Relaxed structures from a DFT study of Cu(hfac)(cod) adsorbed on Al-terminated θ-CuAl2(001) precovered with 13.7 H per nm²

They can include metastable forms and reference structures, such as a clean host or a free molecule. Learned potentials proposed many of the starting structures, and made any amorphous part.

A slab (Al80C13Cu31F6H38O2), relaxed in rev-vdW-DF2 with the first 60 atoms held:
170
Lattice="13.5152 0 0 0 13.5152 0 0 0 27.5" pbc="T T F"
Al 2.275 0.068 6
Al 5.474 0.428 6
Al 13.447 2.275 6
Al 3.131 2.635 6
Al 7.681 2.771 6
Al 10.88 3.131 6
Al 5.338 4.978 6
Al 8.537 5.338 6
Al 13.087 5.474 6
Al 2.771 5.834 6
Al 10.744 7.681 6
Al 0.428 8.041 6
Al 4.978 8.177 6
Al 8.177 8.537 6
Al 2.635 10.384 6
Al 5.834 10.744 6
Al 10.384 10.88 6
Al 0.068 11.24 6
Al 8.041 13.087 6
Al 11.24 13.447 6
Cu 0 0 7.218
Cu 9.461 1.352 7.218
Cu 5.406 2.703 7.218
Cu 1.352 4.055 7.218
Cu 10.812 5.406 7.218
Cu 6.758 6.758 7.218
Cu 2.703 8.109 7.218
Cu 12.164 9.461 7.218
Cu 8.109 10.812 7.218
Cu 4.055 12.164 7.218
Al 3.987 0.924 8.435
Al 7.186 1.284 8.435
Al 11.736 1.419 8.435
Al 1.419 1.779 8.435
Al 9.393 3.627 8.435
Al 12.591 3.987 8.435
Al 3.627 4.122 8.435
Al 6.826 4.482 8.435
Al 1.284 6.33 8.435
Al 4.482 6.69 8.435
Al 9.033 6.826 8.435
Al 12.232 7.186 8.435
Al 6.69 9.033 8.435
Al 9.889 9.393 8.435
Al 0.924 9.529 8.435
Al 4.122 9.889 8.435
Al 12.096 11.736 8.435
Al 1.779 12.096 8.435
Al 6.33 12.232 8.435
Al 9.529 12.591 8.435
Cu 0 0 9.653
Cu 9.461 1.352 9.653
Cu 5.406 2.703 9.653
Cu 1.352 4.055 9.653
Cu 10.812 5.406 9.653
Cu 6.758 6.758 9.653
Cu 2.703 8.109 9.653
Cu 12.164 9.461 9.653
Cu 8.109 10.812 9.653
Cu 4.055 12.164 9.653
Al 8.341 8.484 10.643
Al 2.306 0.137 10.714
Al 7.647 2.815 10.746
Al 5.799 10.681 10.724
Al 3.098 2.639 10.831
Al 11.028 3.041 10.763
Al 13.078 5.425 10.848
Al 0.401 7.975 10.815
Al 2.63 10.367 10.843
Al 10.428 10.986 10.758
Al 5.473 0.416 10.888
Al 0.053 2.243 10.945
Al 5.309 4.978 10.9
Al 8.525 5.358 10.88
Al 2.757 5.824 10.894
Al 10.93 7.591 10.921
Al 4.934 8.104 10.881
Al 0.034 11.236 10.863
Al 8.036 13.061 10.876
Al 11.251 13.502 10.88
Cu 8.135 10.77 12.039
Cu 9.468 1.214 12.144
Cu 5.341 2.682 12.114
Cu 10.763 5.3 12.091
Cu 2.695 8.076 12.116
Cu 12.178 9.488 12.118
Cu 4.083 12.118 12.129
Cu 13.434 13.447 12.142
Cu 1.29 4.114 12.152
Cu 6.716 6.662 12.184
Al 9.233 3.512 12.782
Al 6.606 9.115 12.788
Al 9.851 9.246 12.803
Al 1.791 12.097 12.87
H 0.056 1.314 12.955
Al 7.192 1.422 13.139
Al 0.972 9.436 13.107
Al 6.315 12.117 13.096
Al 3.567 3.968 13.171
Al 4.105 0.806 13.289
Al 1.476 6.321 13.412
Al 4.473 6.903 13.416
Al 3.895 9.932 13.382
Al 9.207 12.524 13.384
Al 11.585 1.193 13.466
Al 12.712 4.367 13.544
Al 6.477 4.455 13.463
H 11.341 5.629 13.503
Al 9 6.485 13.47
H 7.257 7.503 13.457
Al 12.333 11.62 13.479
H 13.295 6.715 13.565
H 2.443 1.033 13.719
H 11.972 2.837 13.723
H 8.133 4.1 13.888
H 10.728 12.055 13.876
Al 1.513 2.445 13.954
H 3.924 5.377 13.969
H 9.442 8.135 13.969
H 5.535 9.576 13.983
H 1.356 10.894 13.984
Al 12.458 8.099 14.11
H 3.038 3.184 14.601
H 0.479 8.761 14.633
H 4.671 0.965 14.85
O 6.7 12.521 14.823
H 11.62 0.586 14.948
O 7.344 1.821 14.864
H 1.915 6.187 14.948
H 4.792 7.501 14.868
H 3.325 10.014 14.877
H 5.987 4.686 14.971
H 8.888 6.028 14.992
H 12.785 11.288 14.988
H 12.961 4.772 15.072
C 8.11 12.455 15.185
H 0.692 2.231 15.302
H 11.578 7.828 15.401
F 7.75 10.092 15.483
C 8.253 1.388 15.75
F 9.771 3.223 15.728
H 2.605 12.489 15.76
C 8.619 0.106 15.946
Cu 5.057 13.293 15.898
C 8.335 11.199 16.015
F 9.661 10.929 16.153
H 4.202 10.888 16.424
C 8.908 2.503 16.532
H 3.111 2.253 16.704
C 3.162 12.706 16.681
H 9.404 13.423 16.677
H 5.468 2.238 16.837
F 8.002 3.389 17.003
C 4.097 11.77 17.067
H 1.604 0.556 17.208
F 7.831 11.305 17.284
C 4.949 1.46 17.407
C 2.621 0.308 17.549
C 3.454 1.623 17.538
F 9.641 2.06 17.575
H 6.792 0.57 17.915
C 5.708 0.523 18.043
H 5.674 11.058 18.293
C 4.777 11.683 18.408
H 3.223 2.194 18.456
H 2.518 13.451 18.579
C 5.178 13.038 19.038
H 4.117 11.137 19.109
H 4.326 13.474 19.577
H 5.956 12.846 19.793

A slab (Al80C13Cu31F6H38O2), relaxed in rev-vdW-DF2 with the first 60 atoms held:
170
Lattice="13.5152 0 0 0 13.5152 0 0 0 27.5" pbc="T T F"
Al 2.275 0.068 6
Al 5.474 0.428 6
Al 13.447 2.275 6
Al 3.131 2.635 6
Al 7.681 2.771 6
Al 10.88 3.131 6
Al 5.338 4.978 6
Al 8.537 5.338 6
Al 13.087 5.474 6
Al 2.771 5.834 6
Al 10.744 7.681 6
Al 0.428 8.041 6
Al 4.978 8.177 6
Al 8.177 8.537 6
Al 2.635 10.384 6
Al 5.834 10.744 6
Al 10.384 10.88 6
Al 0.068 11.24 6
Al 8.041 13.087 6
Al 11.24 13.447 6
Cu 0 0 7.218
Cu 9.461 1.352 7.218
Cu 5.406 2.703 7.218
Cu 1.352 4.055 7.218
Cu 10.812 5.406 7.218
Cu 6.758 6.758 7.218
Cu 2.703 8.109 7.218
Cu 12.164 9.461 7.218
Cu 8.109 10.812 7.218
Cu 4.055 12.164 7.218
Al 3.987 0.924 8.435
Al 7.186 1.284 8.435
Al 11.736 1.419 8.435
Al 1.419 1.779 8.435
Al 9.393 3.627 8.435
Al 12.591 3.987 8.435
Al 3.627 4.122 8.435
Al 6.826 4.482 8.435
Al 1.284 6.33 8.435
Al 4.482 6.69 8.435
Al 9.033 6.826 8.435
Al 12.232 7.186 8.435
Al 6.69 9.033 8.435
Al 9.889 9.393 8.435
Al 0.924 9.529 8.435
Al 4.122 9.889 8.435
Al 12.096 11.736 8.435
Al 1.779 12.096 8.435
Al 6.33 12.232 8.435
Al 9.529 12.591 8.435
Cu 0 0 9.653
Cu 9.461 1.352 9.653
Cu 5.406 2.703 9.653
Cu 1.352 4.055 9.653
Cu 10.812 5.406 9.653
Cu 6.758 6.758 9.653
Cu 2.703 8.109 9.653
Cu 12.164 9.461 9.653
Cu 8.109 10.812 9.653
Cu 4.055 12.164 9.653
Al 2.293 0.157 10.705
Al 7.718 2.874 10.732
Al 13.126 5.558 10.685
Al 5.783 10.635 10.705
Al 13.486 2.25 10.842
Al 3.147 2.643 10.818
Al 4.976 8.148 10.841
Al 8.071 13.065 10.843
Al 11.246 13.389 10.801
Al 5.377 0.502 10.898
Al 10.874 3.086 10.857
Al 5.358 4.979 10.879
Al 8.556 5.389 10.907
Al 2.771 5.825 10.872
Al 0.421 8.044 10.858
Al 8.19 8.512 10.902
Al 2.686 10.324 10.866
Al 10.387 10.851 10.898
Al 0.056 11.249 10.856
Al 10.829 7.644 10.978
Cu 0.042 0.043 12.11
Cu 9.506 1.259 12.061
Cu 5.445 2.752 12.119
Cu 1.376 4.037 12.108
Cu 2.698 8.041 12.142
Cu 12.191 9.491 12.14
Cu 4.081 12.129 12.057
Cu 10.711 5.286 12.151
Cu 6.793 6.729 12.156
Cu 8.155 10.755 12.159
Al 6.323 12.313 12.836
Al 12.646 3.985 12.866
Al 1.775 12.09 12.88
Al 7.266 1.372 12.968
Al 3.557 4.058 13.124
Al 4.576 6.712 13.127
Al 0.986 9.464 13.13
Al 11.702 1.089 13.327
Al 12.143 11.785 13.255
Al 1.24 1.83 13.383
Al 6.644 4.532 13.439
Al 1.437 6.205 13.387
Al 8.945 6.508 13.444
Al 10.054 9.678 13.416
Al 9.61 12.607 13.367
H 2.793 1.067 13.546
Al 9.655 3.16 13.533
H 11.577 5.318 13.494
Al 6.909 8.841 13.464
H 7.273 10.878 13.504
H 3.473 12.132 13.531
H 13.299 6.63 13.574
H 5.365 9.676 13.59
H 9.477 8.091 13.723
H 12.228 2.725 13.826
H 6.71 0.043 13.925
H 8.147 3.798 13.919
Al 4.305 1.679 13.996
H 4.001 5.408 14.046
H 1.402 10.891 14.033
Al 12.465 8.008 14.058
Al 3.854 9.082 14.05
H 3.517 3.138 14.594
H 4.622 7.614 14.624
H 0.456 8.751 14.634
H 12.824 11.619 14.803
H 0.838 1.987 14.93
H 6.047 4.599 14.934
H 8.806 5.923 14.927
H 1.888 6.143 14.931
H 10.153 10.201 14.932
H 7.356 8.732 14.996
O 8.894 12.778 15
O 11.165 1.06 15.051
H 4.774 0.916 15.3
C 10.2 2.088 15.345
H 11.634 7.683 15.376
H 3.324 9.83 15.354
C 8.445 0.263 15.741
Cu 12.159 12.692 15.838
C 8.916 1.539 15.854
F 11.955 3.586 16.044
H 1.214 13.32 15.956
F 6.477 12.45 16.125
C 10.759 3.045 16.396
H 1.345 10.983 16.397
H 8.343 2.203 16.506
F 9.898 4.073 16.614
H 11.639 10.161 16.556
C 7.342 13.324 16.7
C 0.624 12.94 16.8
H 13.26 1.324 16.998
H 10.055 11.797 17.131
F 6.624 0.831 17.212
C 11.966 10.939 17.252
C 0.96 11.546 17.262
C 13.306 0.315 17.419
F 10.968 2.454 17.613
C 11.051 11.903 17.573
F 7.896 12.659 17.758
H 0.059 9.677 17.858
C 13.311 10.745 17.91
H 1.8 11.591 17.98
H 10.471 0.243 18.422
C 11.202 12.967 18.631
C 12.614 0.084 18.744
H 13.233 10.994 18.977
H 12.512 1.052 19.254
H 13.258 12.979 19.384
H 10.917 12.547 19.614

A slab (Al80C13Cu31F6H38O2), relaxed in rev-vdW-DF2 with the first 60 atoms held:
170
Lattice="13.5152 0 0 0 13.5152 0 0 0 27.5" pbc="T T F"
Al 2.275 0.068 6
Al 5.474 0.428 6
Al 13.447 2.275 6
Al 3.131 2.635 6
Al 7.681 2.771 6
Al 10.88 3.131 6
Al 5.338 4.978 6
Al 8.537 5.338 6
Al 13.087 5.474 6
Al 2.771 5.834 6
Al 10.744 7.681 6
Al 0.428 8.041 6
Al 4.978 8.177 6
Al 8.177 8.537 6
Al 2.635 10.384 6
Al 5.834 10.744 6
Al 10.384 10.88 6
Al 0.068 11.24 6
Al 8.041 13.087 6
Al 11.24 13.447 6
Cu 0 0 7.218
Cu 9.461 1.352 7.218
Cu 5.406 2.703 7.218
Cu 1.352 4.055 7.218
Cu 10.812 5.406 7.218
Cu 6.758 6.758 7.218
Cu 2.703 8.109 7.218
Cu 12.164 9.461 7.218
Cu 8.109 10.812 7.218
Cu 4.055 12.164 7.218
Al 3.987 0.924 8.435
Al 7.186 1.284 8.435
Al 11.736 1.419 8.435
Al 1.419 1.779 8.435
Al 9.393 3.627 8.435
Al 12.591 3.987 8.435
Al 3.627 4.122 8.435
Al 6.826 4.482 8.435
Al 1.284 6.33 8.435
Al 4.482 6.69 8.435
Al 9.033 6.826 8.435
Al 12.232 7.186 8.435
Al 6.69 9.033 8.435
Al 9.889 9.393 8.435
Al 0.924 9.529 8.435
Al 4.122 9.889 8.435
Al 12.096 11.736 8.435
Al 1.779 12.096 8.435
Al 6.33 12.232 8.435
Al 9.529 12.591 8.435
Cu 0 0 9.653
Cu 9.461 1.352 9.653
Cu 5.406 2.703 9.653
Cu 1.352 4.055 9.653
Cu 10.812 5.406 9.653
Cu 6.758 6.758 9.653
Cu 2.703 8.109 9.653
Cu 12.164 9.461 9.653
Cu 8.109 10.812 9.653
Cu 4.055 12.164 9.653
Al 2.328 0.16 10.743
Al 10.887 3.141 10.682
Al 8.291 8.454 10.721
Al 10.425 10.946 10.742
Al 7.679 2.856 10.794
Al 5.324 4.995 10.846
Al 4.955 8.21 10.783
Al 2.653 10.329 10.833
Al 5.809 10.762 10.806
Al 5.516 0.46 10.899
Al 0.235 2.165 10.932
Al 3.169 2.706 10.893
Al 8.553 5.397 10.878
Al 13.099 5.432 10.906
Al 2.722 5.812 10.9
Al 10.872 7.62 10.883
Al 0.424 7.99 10.854
Al 0.013 11.229 10.856
Al 8.076 13.103 10.851
Al 11.231 13.434 10.87
H 12.224 2.637 11.56
Cu 8.078 10.716 12.038
Cu 9.47 1.354 12.105
Cu 5.413 2.776 12.121
Cu 6.799 6.749 12.118
Cu 2.677 8.052 12.131
Cu 12.199 9.436 12.121
Cu 4.136 12.244 12.137
Cu 1.356 4.009 12.211
Cu 10.847 5.438 12.157
Cu 13.491 13.462 12.172
Al 9.855 9.272 12.807
Al 1.746 11.927 12.835
Al 9.388 3.651 12.869
Al 6.517 9.06 12.858
H 8.346 11.972 12.973
Al 4.578 6.665 13.074
Al 7.246 1.524 13.207
Al 6.455 12.297 13.184
Al 11.686 1.22 13.275
Al 4.319 0.93 13.351
Al 3.532 3.771 13.443
Al 6.579 4.569 13.419
Al 0.811 9.196 13.388
Al 12.295 11.566 13.446
Al 1.13 1.81 13.523
Al 12.685 4.35 13.493
Al 1.615 6.16 13.499
Al 8.923 6.569 13.47
H 13.495 6.653 13.517
Al 11.938 7.317 13.525
H 3.416 11.836 13.509
H 10.589 11.828 13.611
H 2.657 1.058 13.723
H 12.019 2.739 13.886
H 8.206 4.151 13.93
H 3.912 5.372 13.897
Al 9.575 13.149 13.857
H 9.373 8.216 13.987
H 5.378 9.64 14
H 1.317 10.79 13.984
Al 3.762 8.942 14.116
H 4.58 7.494 14.621
H 11.024 0.423 14.659
H 4.778 0.909 14.946
O 7.32 2.008 14.921
H 3.376 3.168 14.925
H 6.005 4.812 14.896
H 0.579 8.625 14.872
O 6.867 12.604 14.942
H 0.624 1.897 15.046
H 12.824 4.803 15.023
H 2.05 6.206 15.038
H 8.699 6.164 14.999
H 11.454 7.474 15.036
H 12.705 11.476 14.993
H 3.174 9.66 15.399
F 8.386 10.349 15.442
C 8.236 12.743 15.41
H 2.846 12.12 15.713
C 8.041 1.656 15.984
Cu 5.141 13.259 16.015
C 8.604 11.48 16.169
C 8.462 0.41 16.284
F 9.348 3.613 16.25
F 9.915 11.487 16.523
H 2.819 1.927 16.558
H 4.598 10.789 16.56
C 3.284 12.439 16.667
H 5.116 2.269 16.942
C 8.417 2.828 16.87
H 1.509 0.058 17.008
F 7.354 3.617 17.146
H 9.069 0.273 17.179
C 4.312 11.661 17.157
F 7.888 11.324 17.323
C 2.514 13.481 17.447
C 3.154 1.383 17.454
C 4.661 1.433 17.484
F 8.955 2.437 18.051
C 5.476 0.634 18.226
H 6.55 0.836 18.209
H 2.751 1.951 18.313
H 5.862 11.214 18.537
H 2.37 13.121 18.476
C 4.873 11.691 18.556
H 4.242 11.053 19.204
C 4.997 13.096 19.19
H 4.037 13.405 19.626
H 5.709 13.031 20.027

A slab (Al80C13Cu31F6H38O2), relaxed in rev-vdW-DF2 with the first 60 atoms held:
170
Lattice="13.5152 0 0 0 13.5152 0 0 0 27.5" pbc="T T F"
Al 2.275 0.068 6
Al 5.474 0.428 6
Al 13.447 2.275 6
Al 3.131 2.635 6
Al 7.681 2.771 6
Al 10.88 3.131 6
Al 5.338 4.978 6
Al 8.537 5.338 6
Al 13.087 5.474 6
Al 2.771 5.834 6
Al 10.744 7.681 6
Al 0.428 8.041 6
Al 4.978 8.177 6
Al 8.177 8.537 6
Al 2.635 10.384 6
Al 5.834 10.744 6
Al 10.384 10.88 6
Al 0.068 11.24 6
Al 8.041 13.087 6
Al 11.24 13.447 6
Cu 0 0 7.218
Cu 9.461 1.352 7.218
Cu 5.406 2.703 7.218
Cu 1.352 4.055 7.218
Cu 10.812 5.406 7.218
Cu 6.758 6.758 7.218
Cu 2.703 8.109 7.218
Cu 12.164 9.461 7.218
Cu 8.109 10.812 7.218
Cu 4.055 12.164 7.218
Al 3.987 0.924 8.435
Al 7.186 1.284 8.435
Al 11.736 1.419 8.435
Al 1.419 1.779 8.435
Al 9.393 3.627 8.435
Al 12.591 3.987 8.435
Al 3.627 4.122 8.435
Al 6.826 4.482 8.435
Al 1.284 6.33 8.435
Al 4.482 6.69 8.435
Al 9.033 6.826 8.435
Al 12.232 7.186 8.435
Al 6.69 9.033 8.435
Al 9.889 9.393 8.435
Al 0.924 9.529 8.435
Al 4.122 9.889 8.435
Al 12.096 11.736 8.435
Al 1.779 12.096 8.435
Al 6.33 12.232 8.435
Al 9.529 12.591 8.435
Cu 0 0 9.653
Cu 9.461 1.352 9.653
Cu 5.406 2.703 9.653
Cu 1.352 4.055 9.653
Cu 10.812 5.406 9.653
Cu 6.758 6.758 9.653
Cu 2.703 8.109 9.653
Cu 12.164 9.461 9.653
Cu 8.109 10.812 9.653
Cu 4.055 12.164 9.653
Al 2.309 0.156 10.731
Al 7.634 2.819 10.74
Al 10.979 3.052 10.729
Al 13.128 5.563 10.714
Al 8.299 8.463 10.714
Al 5.806 10.692 10.703
Al 0.036 2.239 10.837
Al 3.099 2.642 10.821
Al 5.305 4.992 10.846
Al 8.51 5.375 10.84
Al 0.409 8.045 10.829
Al 4.939 8.181 10.785
Al 10.415 10.985 10.755
Al 0.055 11.222 10.84
Al 5.494 0.44 10.888
Al 2.752 5.827 10.879
Al 2.683 10.357 10.881
Al 8.038 13.06 10.903
Al 11.254 13.476 10.855
Al 10.89 7.615 10.953
Cu 5.358 2.765 12.101
Cu 1.292 4.101 12.107
Cu 10.719 5.372 12.111
Cu 6.749 6.722 12.127
Cu 2.671 8.067 12.119
Cu 12.155 9.511 12.109
Cu 8.038 10.757 12.052
Cu 4.031 12.242 12.11
Cu 13.422 13.452 12.139
Cu 9.454 1.252 12.162
Al 9.148 3.615 12.736
Al 12.527 3.86 12.838
Al 6.523 9.041 12.813
Al 9.819 9.29 12.826
Al 1.748 12.069 12.863
H 0.168 1.236 13.1
Al 7.116 1.435 13.131
Al 3.558 4.004 13.137
Al 4.515 6.665 13.069
Al 0.963 9.454 13.109
Al 6.288 12.152 13.121
Al 4.023 0.974 13.217
Al 1.347 6.271 13.344
Al 8.872 6.613 13.419
H 4.584 11.508 13.403
Al 12.294 11.602 13.44
Al 9.151 12.411 13.414
Al 6.511 4.554 13.454
H 11.565 5.224 13.472
H 9.932 0.824 13.616
Al 11.787 1.06 13.585
H 13.203 6.674 13.6
H 2.394 1.142 13.777
H 8.123 4.116 13.938
H 10.719 12.131 13.907
Al 1.481 2.568 14.015
H 11.99 2.745 13.978
H 3.89 5.401 14.008
H 9.361 8.234 14.018
H 5.411 9.557 14.008
H 1.461 10.871 14.026
Al 12.418 8.094 14.075
Al 3.778 8.954 14.101
H 3.032 3.278 14.6
H 4.525 7.475 14.623
H 0.444 8.756 14.611
H 4.65 0.939 14.769
O 7.383 1.817 14.844
H 1.826 6.143 14.879
H 8.81 6.116 14.941
H 12.775 11.262 14.939
O 6.651 12.523 14.863
H 5.966 4.71 14.958
H 11.832 0.519 15.091
C 8.06 12.44 15.217
H 0.708 2.47 15.409
H 11.551 7.859 15.384
H 3.149 9.62 15.398
F 7.647 10.089 15.535
C 8.262 1.373 15.748
F 9.8 3.191 15.73
H 2.568 12.673 15.758
Cu 5.065 13.384 15.937
C 8.592 0.085 15.97
C 8.259 11.186 16.058
F 9.58 10.887 16.192
C 8.926 2.485 16.529
H 4.107 11.015 16.456
H 3.164 2.408 16.673
C 3.118 12.865 16.689
H 9.361 13.394 16.716
H 5.522 2.318 16.802
F 8.026 3.382 16.994
C 4.017 11.903 17.09
H 1.604 0.766 17.204
F 7.763 11.311 17.328
C 4.977 1.56 17.377
C 2.613 0.491 17.545
C 3.49 1.777 17.513
F 9.646 2.037 17.581
H 6.792 0.622 17.914
C 5.706 0.606 18.029
H 5.559 11.147 18.334
H 3.285 2.366 18.425
C 4.687 11.808 18.436
H 2.504 0.135 18.58
C 5.141 13.158 19.044
H 4.004 11.302 19.145
H 4.307 0.12 19.577
H 5.913 12.95 19.8

A slab (Al80C13Cu31F6H38O2), relaxed in rev-vdW-DF2 with the first 60 atoms held:
170
Lattice="13.5152 0 0 0 13.5152 0 0 0 27.5" pbc="T T F"
Al 2.275 0.068 6
Al 5.474 0.428 6
Al 13.447 2.275 6
Al 3.131 2.635 6
Al 7.681 2.771 6
Al 10.88 3.131 6
Al 5.338 4.978 6
Al 8.537 5.338 6
Al 13.087 5.474 6
Al 2.771 5.834 6
Al 10.744 7.681 6
Al 0.428 8.041 6
Al 4.978 8.177 6
Al 8.177 8.537 6
Al 2.635 10.384 6
Al 5.834 10.744 6
Al 10.384 10.88 6
Al 0.068 11.24 6
Al 8.041 13.087 6
Al 11.24 13.447 6
Cu 0 0 7.218
Cu 9.461 1.352 7.218
Cu 5.406 2.703 7.218
Cu 1.352 4.055 7.218
Cu 10.812 5.406 7.218
Cu 6.758 6.758 7.218
Cu 2.703 8.109 7.218
Cu 12.164 9.461 7.218
Cu 8.109 10.812 7.218
Cu 4.055 12.164 7.218
Al 3.987 0.924 8.435
Al 7.186 1.284 8.435
Al 11.736 1.419 8.435
Al 1.419 1.779 8.435
Al 9.393 3.627 8.435
Al 12.591 3.987 8.435
Al 3.627 4.122 8.435
Al 6.826 4.482 8.435
Al 1.284 6.33 8.435
Al 4.482 6.69 8.435
Al 9.033 6.826 8.435
Al 12.232 7.186 8.435
Al 6.69 9.033 8.435
Al 9.889 9.393 8.435
Al 0.924 9.529 8.435
Al 4.122 9.889 8.435
Al 12.096 11.736 8.435
Al 1.779 12.096 8.435
Al 6.33 12.232 8.435
Al 9.529 12.591 8.435
Cu 0 0 9.653
Cu 9.461 1.352 9.653
Cu 5.406 2.703 9.653
Cu 1.352 4.055 9.653
Cu 10.812 5.406 9.653
Cu 6.758 6.758 9.653
Cu 2.703 8.109 9.653
Cu 12.164 9.461 9.653
Cu 8.109 10.812 9.653
Cu 4.055 12.164 9.653
Al 2.307 0.152 10.729
Al 7.659 2.861 10.667
Al 13.141 5.556 10.702
Al 4.983 8.266 10.71
Al 8.309 8.461 10.713
Al 10.986 3.065 10.752
Al 0.42 8.057 10.847
Al 10.408 10.939 10.78
Al 8.04 13.062 10.795
Al 11.239 13.431 10.834
Al 5.4 0.42 10.883
Al 0.03 2.24 10.886
Al 3.123 2.671 10.899
Al 5.302 4.938 10.863
Al 8.52 5.376 10.854
Al 2.731 5.826 10.861
Al 10.921 7.602 10.942
Al 2.657 10.39 10.888
Al 5.83 10.793 10.896
Al 0.065 11.253 10.875
Cu 13.49 0.014 12.13
Cu 9.475 1.272 12.071
Cu 1.347 4.08 12.146
Cu 10.698 5.352 12.112
Cu 6.746 6.645 12.126
Cu 2.664 8.11 12.124
Cu 12.177 9.51 12.127
Cu 8.077 10.733 12.106
Cu 5.336 2.687 12.15
Cu 4.116 12.139 12.181
Al 7.168 1.205 12.814
Al 9.139 3.545 12.779
Al 6.573 8.925 12.848
Al 9.853 9.212 12.835
Al 12.584 3.999 12.9
Al 4.424 6.625 12.867
Al 1.821 12.197 12.96
Al 0.96 9.497 13.149
Al 11.72 1.325 13.18
H 8.198 11.882 13.223
Al 1.164 1.881 13.436
Al 3.493 3.839 13.441
Al 1.417 6.27 13.398
Al 8.848 6.558 13.429
Al 12.255 11.706 13.395
Al 4.253 0.81 13.489
Al 6.476 4.483 13.486
H 11.512 5.32 13.488
Al 3.873 9.921 13.465
Al 6.29 11.961 13.509
H 13.251 6.681 13.614
H 2.589 1.054 13.748
H 10.563 11.956 13.676
H 6.79 0.073 13.985
H 11.963 2.84 13.994
H 8.077 3.855 14.019
H 4.006 5.446 13.993
H 9.367 8.159 14.034
H 5.417 9.23 14.016
H 1.342 10.948 14.017
Al 9.658 13.336 14.019
Al 12.449 8.089 14.105
H 11.195 0.589 14.631
H 0.453 8.777 14.65
H 0.504 2.037 14.88
H 3.218 3.212 14.896
H 8.806 5.991 14.93
H 1.856 6.15 14.936
H 12.705 11.431 14.911
H 4.738 0.626 15.002
H 6.026 4.639 15.015
H 3.341 10.054 14.973
H 6.16 11.362 14.983
H 11.581 7.83 15.413
H 8.837 13.277 15.371
H 13.171 4.055 15.576
H 10.79 4.039 15.735
F 1.822 13.037 15.94
C 12.732 4.355 16.541
C 11.339 4.331 16.641
H 0.449 6.033 17.034
C 1.32 12.814 17.196
O 0.155 1.337 17.302
Cu 12.14 2.568 17.253
H 9.512 5.236 17.269
F 9.881 11.437 17.336
F 1.178 11.478 17.333
C 0.002 0.084 17.377
H 1.157 4.464 17.384
C 0.214 5.033 17.447
O 10.775 1.187 17.609
C 12.339 12.876 17.595
C 10.504 5.031 17.698
H 12.398 11.793 17.672
C 11.081 13.483 17.736
H 10.943 6.015 17.915
C 9.921 12.538 18.135
F 8.728 13.141 18.08
F 2.253 13.227 18.074
H 9.529 3.456 18.812
C 13.317 5.182 18.929
C 10.298 4.222 19.001
H 12.581 5.988 19.04
F 10.106 12.095 19.41
C 12.794 3.907 19.528
H 0.694 5.502 19.49
C 11.507 3.51 19.555
H 9.871 4.89 19.771
H 0.024 3.239 19.974
H 11.288 2.565 20.065
